First-principles data

| compound | space group | method | HSE06+SOC band gap of the bands used [eV] |
|---|---|---|---|
| BaLa2O4 | Fd-3m, no. 227 | r2SCAN's bands fitted to HSE06's (with spin-orbit coupling) | 4.81 |